Simulation summary

Crystal; Symmetry; Case; Functional; Remark; Result
AuAl2; Fm-3m; Zn on Au's site; r2SCAN meta-GGA; not checked against measurements; solution energy (against bulk Zn and bulk Au) 1.43 eV
RuTi; Pm-3m; Mn on Ti's site; RPBE on r2SCAN geometries; "not checked against measurements; may not be converged with the cell's size"; solution energy (against bulk Mn and bulk Ti) 1.36 eV
Al3 Ru2; I4/mmm, #139; indium on the aluminum site (In_Al), most stable of the symmetry-inequivalent sites, chemical-potential limits from the pure elements or the onset of spontaneous vacancies, other compounds neglected; optB86b-vdW on r2SCAN geometries; not checked against measurements; "solution energy (Ru-rich, In from bulk In) 0.53 eV; solution energy (Al-rich, In from bulk In) 1.65 eV"
ZrSi2; Cmcm; interstitial Ir; optB86b-vdW on r2SCAN geometries; not checked against measurements; solution energy (against bulk Ir) -0.82 eV
hafnium(III) nitride; Fm-3m, #225; magnesium in an interstitial position (Mg_i); RPBE on r2SCAN geometries; not checked against measurements; solution energy (against bulk Mg) 9.52 eV
Al3 Ni2; P-3m1, #164; titanium on the aluminum site (Ti_Al), most stable of the symmetry-inequivalent sites; optB86b-vdW on r2SCAN geometries; not checked against measurements; solution energy (against bulk Ti and bulk Al) 0.69 eV
amorphous Si30B8O72 (borosilicate glass, 4 B : 15 Si); -; one NH3 molecule, lowest-energy interstitial site of one cell, centre 2.13 Å from the nearest pristine host atom, shortest contact with the host N···B 1.64 Å; rev-vdW-DF2 on r2SCAN+rVV10 geometries; "not checked against measurements; the glass is a bond-switching model"; solution energy (from the free gas, negative if bound) -1.02 eV
TiN; Fm-3m; interstitial P, most stable site, P takes a site of N and pushes that atom out, P next to 6 Ti and 2 N, host N displaced off the lattice sites, P taken from PH3 with release of H2; RPBE on rescaled r2SCAN geometries; "not checked against measurements; the small cell strains the interstitial, raising its energy"; "solution energy (without zero-point energy) 7.92 eV; solution energy (with zero-point energy from r2SCAN) 7.78 eV"
Pd2Si; P-62m; Co on Si's site, the lowest of the inequivalent sites, rich limits set by the pure elements or spontaneous vacancies, ignoring other compounds; PBEsol on r2SCAN geometries; not checked against measurements; "solution energy (Pd-rich, Co from bulk Co) 0.71 eV; solution energy (Si-rich, Co from bulk Co) 3.01 eV"
nickel monoaluminide; Pm-3m, #221; calcium on the nickel site (Ca_Ni); r2SCAN meta-GGA; "not checked against measurements; may not be converged with the cell's size"; solution energy (against bulk Ca and bulk Ni) 4.23 eV
tungsten hemicarbide; P-31m, #162; bismuth on the tungsten site (Bi_W), chemical-potential range limited by precipitation of the pure elements or by vacancies forming spontaneously, without other compounds as competing phases; r2SCAN meta-GGA; not checked against measurements; "solution energy (W-rich, Bi from bulk Bi) 5.77 eV; solution energy (C-rich, Bi from bulk Bi) 5.73 eV"
additional tungsten atom in the amorphous Zr2Al2O7 matrix; -; total cell charge 0, mean over cells of the lowest-energy site; DD-PBE0 on r2SCAN geometries; "not checked against measurements; a learned potential made the glass; an electronic state is unsure"; solution energy (against a free W atom) -2.85 eV
an extra Ir atom in amorphous La2O3; -; charge +3, Fermi level at mid-gap, mean over cells' lowest sites; HSE06 on r2SCAN geometries; "not checked against measurements; a learned potential made the glass; the glass settled further in some cells"; solution energy (against a free Ir atom) -4.89 eV
additional gold atom in the amorphous La2O3 matrix; -; q = +3, EF = Eg/2 above the VBM, average of the lowest-energy sites of all cells; PBEsol on r2SCAN geometries; "not checked against measurements; a learned potential made the glass; the glass settled further in some cells"; "solution energy (against bulk Au) 3.28 eV; solution energy (against a free Au atom) -0.45 eV"
TiB2; P6/mmm; Cd on Ti's site, rich limits set by the pure elements or spontaneous vacancies, ignoring other compounds; PBEsol on r2SCAN geometries; "not checked against measurements; may not be converged with the cell's size"; "solution energy (Ti-rich, Cd from bulk Cd) 6.89 eV; solution energy (B-rich, Cd from bulk Cd) 3.50 eV"
IrAl; Pm-3m; interstitial Ar, most stable site, Ar next to 4 Al and 2 Ir, Ar taken from Ar gas; RPBE on rescaled r2SCAN geometries; "not checked against measurements; the real crystal is probably full of vacancies, unlike this ideal one; the small cell strains the interstitial, raising its energy"; "solution energy (without zero-point energy) 14.31 eV; solution energy (with zero-point energy from r2SCAN) 14.38 eV"
iridium(IV) oxide; P42/mnm, #136; osmium on the iridium site (Os_Ir); r2SCAN meta-GGA; not checked against measurements; solution energy (against bulk Os and bulk Ir) -0.54 eV
additional cobalt atom in the amorphous La2Hf2O7 matrix; -; q = +1, EF = Eg/2 above the VBM, average of the lowest-energy sites of all cells; r2SCAN+rVV10 on r2SCAN geometries; "not checked against measurements; a learned potential made the glass; the glass settled further in some cells"; "solution energy (against bulk Co) 1.06 eV; solution energy (against a free Co atom) -3.83 eV"
zirconium; P63/mmc, #194; rhenium on a lattice site (Re_Zr); r2SCAN meta-GGA; not checked against measurements; solution energy (against bulk Re) 0.92 eV
cobalt disilicide; Fm-3m, #225; palladium on the silicon site (Pd_Si), chemical-potential range limited by precipitation of the pure elements or by vacancies forming spontaneously, without other compounds as competing phases; RPBE on r2SCAN geometries; not checked against measurements; "solution energy (Co-rich, Pd from bulk Pd) 0.54 eV; solution energy (Si-rich, Pd from bulk Pd) 1.16 eV"
niobium diboride; P6/mmm, #191; V_Nb–O complex, O coordinated by 2 B, vacancy formation energy included, O referenced to O2 gas and removed Nb to elemental Nb; PBEsol on rescaled r2SCAN geometries; "not checked against measurements; the real crystal is probably full of vacancies, unlike this ideal one"; "solution energy (without zero-point energy) 2.19 eV; solution energy (with zero-point energy from r2SCAN) 2.26 eV"
Al1 Mo3; Pm-3n, #223; yttrium on the molybdenum site (Y_Mo), chemical-potential range limited by precipitation of the pure elements or by vacancies forming spontaneously, without other compounds as competing phases; r2SCAN meta-GGA; not checked against measurements; "solution energy (Mo-rich, Y from bulk Y) 2.15 eV; solution energy (Al-rich, Y from bulk Y) 1.81 eV"
niobium disilicide; P6222, #180; tantalum on the silicon site (Ta_Si); r2SCAN meta-GGA; not checked against measurements; solution energy (against bulk Ta and bulk Si) 1.98 eV
Ni3Si; Pm-3m; Mn on Si's site, rich limits set by the pure elements or spontaneous vacancies, ignoring other compounds; r2SCAN meta-GGA; not checked against measurements; "solution energy (Ni-rich, Mn from bulk Mn) -0.35 eV; solution energy (Si-rich, Mn from bulk Mn) 1.39 eV"
trinickel aluminide; Pm-3m, #221; nitrogen in an interstitial position (N_i), energetically favored site, nitrogen surrounded by 6 Ni, supplied by NH3 decomposition giving off H2; PBEsol on rescaled r2SCAN geometries; "not checked against measurements; run without spin, though r2SCAN would give the crystal moments"; "solution energy (without zero-point energy) 0.58 eV; solution energy (with zero-point energy from r2SCAN) 0.19 eV"
tantalum disilicide; P6222, #180; V_Ta–B complex, B coordinated by 4 Si, vacancy formation energy included, B from B2H6 releasing H2, removed Ta referenced to elemental Ta; RPBE on rescaled r2SCAN geometries; not checked against measurements; "solution energy (without zero-point energy) 4.14 eV; solution energy (with zero-point energy from r2SCAN) 3.83 eV"
additional rhodium atom in the amorphous ZrO2 matrix; -; q = +2, EF = Eg/2 above the VBM, average of the lowest-energy sites of all cells; DD-PBE0 on r2SCAN geometries; "not checked against measurements; a learned potential made the glass"; solution energy (against a free Rh atom) -3.64 eV
Mo2C; Pbcn; interstitial Cd; r2SCAN meta-GGA; not checked against measurements; solution energy (against bulk Cd) 7.62 eV
an extra Ag atom in amorphous Zr2Al2O7; -; charge +1, Fermi level at mid-gap, mean over cells' lowest sites; r2SCAN meta-GGA; "not checked against measurements; a learned potential made the glass"; "solution energy (against bulk Ag) 1.72 eV; solution energy (against a free Ag atom) -1.15 eV"
Ta; Im-3m; N trapped at a vacancy, N next to 6 Ta, including the vacancy's formation, N taken from NH3 with release of H2; RPBE on rescaled r2SCAN geometries; not checked against measurements; "solution energy (without zero-point energy) 1.22 eV; solution energy (with zero-point energy from r2SCAN) 0.81 eV"
Ni2Si; Pnma; P trapped at a vacancy of Si, P next to 9 Ni, including the vacancy's formation, P taken from P2 gas, removed Si referred to the pure element; PBEsol on rescaled r2SCAN geometries; not checked against measurements; "solution energy (without zero-point energy) -0.72 eV; solution energy (with zero-point energy from r2SCAN) -0.69 eV"
OsAl; Pm-3m; Cu on Al's site; RPBE on r2SCAN geometries; not checked against measurements; solution energy (against bulk Cu and bulk Al) 2.02 eV